| Formula | Symmetry | System | Theory | Remark | Surface energy per unit area [J/m²] |
|---|---|---|---|---|---|
| GaCu₄Pd₇ | No. 164 | (101̄0) facet, 3.7-Å-thick slab | HISS | doubtful: it includes the strain energy of another functional's geometry | 1.48 |
| SrMgPtGa2 | Imm2 | (100) surface, 8.7 Å film | MACE-MPA-0 (machine-learned potential) | - | 0.79 |
| SnTi₄C₂P | No. 187 | (112̄0) facet, 4.7-Å-thick slab | HSE | doubtful: it includes the strain energy of another functional's geometry | 2.35 |
| Rh₅FeMg₄ | No. 123 | (101) facet, 9.0-Å-thick slab | GGA-PBEsol | - | 2.11 |
| InHg₂AgS₄ | No. 8 | (010) facet, 6.2-Å-thick slab | MS-PBEl | doubtful: it includes the strain energy of another functional's geometry | 0.07 |
| Ga₅CoRh₄ | No. 123 | (110) facet, 8.4-Å-thick slab | r²SCAN | doubtful | 1.45 |
| Cu₄Ni₃ | No. 12 | (100) facet, 12.3-Å-thick slab | DFT-LDA | doubtful: it includes the strain energy of another functional's geometry | 2.35 |
| NiThSi | No. 109 | (100) facet, 8.1-Å-thick slab | SevenNet-0 (machine-learned potential) | - | 1.42 |
| Mo₃W₅ | No. 123 | (110) facet, 6.7-Å-thick slab | WC | doubtful: it includes the strain energy of another functional's geometry | 3.62 |
| In₂Cu₂Sb | No. 12 | (100) facet, 12.9-Å-thick slab | GGA-PBEsol | - | 0.57 |
| Ni₇Zr₂ | No. 12 | (001) facet, 11.9-Å-thick slab | EAM (force field) | - | 2.02 |
| InRuLa₃ | No. 194 | (101̄0) facet, 13.0-Å-thick slab | HSEsol | doubtful: it includes the strain energy of another functional's geometry | 0.67 |
| Ni₂CoSe₄ | No. 12 | (010) facet, 9.0-Å-thick slab | HSE | doubtful: it includes the strain energy of another functional's geometry | 0.40 |
| Sr3PbTe4 | P4/mmm | (110) surface, 9.8 Å film | HSE | - | 0.28 |
| CdTe | No. 62 | (010) facet, 9.5-Å-thick slab | SevenNet-0 (machine-learned potential) | - | 0.12 |
| AlGa₅P₄As₂ | No. 8 | (010) facet, 17.5-Å-thick slab | optB88-vdW | doubtful: it includes the strain energy of another functional's geometry | 0.83 |
| AuZr₃C | No. 63 | (110) facet, 12.9-Å-thick slab | HSE | doubtful: it includes the strain energy of another functional's geometry | 2.11 |
| MoPt5 | P-62m | (10-10) surface, 16.6 Å film | r²SCAN | - | 2.07 |
| Ni₄CaSi₂ | No. 140 | (101) facet, 5.1-Å-thick slab | r²SCAN | doubtful: the cells may differ in a second way, such as a distortion that only some of them made, so their differences needn't come from the stated change | 1.54 |
| Ir2B3 | P63/mmc | (10-10) surface, 10.7 Å film | r²SCAN | - | 1.81 |
| ZrHf₂Sc₈ | No. 2 | (110) facet, 8.6-Å-thick slab | HISS | doubtful: it includes the strain energy of another functional's geometry | 1.59 |
| Nb₃ZrN₄ | No. 187 | (112̄0) facet, 4.5-Å-thick slab | r²SCAN | - | 2.61 |
| Bi2Se3 | R-3c | (0001) surface, 13.0 Å film | HSE | - | 0.27 |
| AgMgF₄ | No. 14 | (001) facet, 10.8-Å-thick slab | HSE12 | doubtful: it includes the strain energy of another functional's geometry | 0.47 |